Simulation summary

formula, system, theory, remark, result
uncoated RuAl(110) substrate, "ordered monolayer of the alcohol C18H38O (R-OH → RO* + ½ H2, R = octadecyl), 5.32 molecules per nm², 2 per cell", r2SCAN+rVV10 on rev-vdW-DF2 geometries, not checked against measurements; r2SCAN+rVV10's magnetism here may be an artefact, grafting energy per molecule from the vapour onto the ungrafted surface (favourable when negative) -2.57 eV; bare-substrate work function 4.81 eV
"bare θ-TaN(0001), ending in Ta", "ordered monolayer of the phosphonic acid C12H27O3P (R-PO(OH)2 → RPO3H* + ½ H2, R = dodecyl), 3.84 molecules per nm², 2 per cell", r2SCAN+rVV10 on rev-vdW-DF2 geometries, "not checked against measurements; the uncoated surface has a lower, rebuilt form; a head's P has sunk onto the metal, so it's no plain phosphonate; a packing with broken molecules is lower, so the layer may not last; a proton has passed between the heads, so the equation gives their average form", grafting energy per molecule from the vapour onto the ungrafted surface (favourable when negative) -4.34 eV
clean monoclinic ZrO₂(001), "ordered monolayer of the thiol C18H38S (R-SH → RS* + H*, R = octadecyl, H* on a surface anion), 3.73 molecules per nm², 1 per cell", BEEF-vdW on rev-vdW-DF2 geometries, not checked against measurements; the surface may rebuild to a lower form, grafting energy per molecule from the vapour onto the ungrafted surface (favourable when negative) -2.00 eV
"bare tetragonal SrTiO3(001), TiO2-ended", "ordered monolayer of the thiol C4H10S (R-SH → RS* + H*, R = butyl, H* on a surface anion), 4.95 molecules per nm², 3 per cell", BEEF-vdW on rev-vdW-DF2 geometries, "not checked against measurements; protons moved, so the layer isn't quite the equation's product", grafting energy per molecule from the vapour onto the ungrafted surface (favourable when negative) -0.98 eV
pristine Pt(111), "ordered monolayer of the sulfonic acid C4H10O3S (R-SO3H → RSO3* + ½ H2, R = butyl), 4.28 molecules per nm², 2 per cell", optB88-vdW on rev-vdW-DF2 geometries, not checked against measurements; includes a rearrangement of the surface, grafting energy per molecule from the vapour onto the ungrafted surface (favourable when negative) -1.05 eV
pristine Ta(110), "ordered monolayer of the carboxylic acid C12H25NO2 (R-COOH → RCOO* + ½ H2, R = 11-aminoundecyl), 4.35 molecules per nm², 1 per cell", BEEF-vdW on rev-vdW-DF2 geometries, "not checked against measurements; a carboxylate has bent over, and binds through its carbon too", grafting energy per molecule from the vapour onto the ungrafted surface (favourable when negative) -3.61 eV
pristine Al(111), "ordered monolayer of the carboxylic acid C8H8O2 (R-COOH → RCOO* + ½ H2, R = benzyl), 4.84 molecules per nm², 2 per cell", r2SCAN+rVV10 on rev-vdW-DF2 geometries, not checked against measurements; a thicker slab binds a little more weakly, grafting energy per molecule from the vapour onto the ungrafted surface (favourable when negative) -2.16 eV
bare rutile SnO2(110), "ordered monolayer of the sulfonic acid C12H26O3S (R-SO3H → RSO3* + H*, R = dodecyl, H* on a surface anion), 3.11 molecules per nm², 2 per cell", rev-vdW-DF2, not checked against measurements; sensitive to the slab's thickness, "grafting energy per molecule from the vapour onto the ungrafted surface (favourable when negative) -3.55 eV; ΔE_rxn per unit area (vs uncoated surface + gas, negative if exothermic) -11.0 eV/nm²"
bare Ti(0001), "ordered monolayer of the carboxylic acid C5H10O2 (R-COOH → RCOO* + ½ H2, R = butyl), 4.49 molecules per nm², 1 per cell", rev-vdW-DF2, "not checked against measurements; r2SCAN+rVV10's magnetism here may be an artefact; a carboxylate has bent over, and binds through its carbon too; without spin, though the layer may be magnetic", "grafting energy per molecule from the vapour onto the ungrafted surface (favourable when negative) -5.15 eV; ΔE_rxn per unit area (vs uncoated surface + gas, negative if exothermic) -23.1 eV/nm²"
bare anatase TiO2(101), "ordered monolayer of the thiol C12H10S (R-SH → RS* + H*, R = biphenyl-4-yl, H* on a surface anion), 5.17 molecules per nm², 2 per cell", BEEF-vdW on rev-vdW-DF2 geometries, "not checked against measurements; protons moved, so the layer isn't quite the equation's product", grafting energy per molecule from the vapour onto the ungrafted surface (favourable when negative) -0.09 eV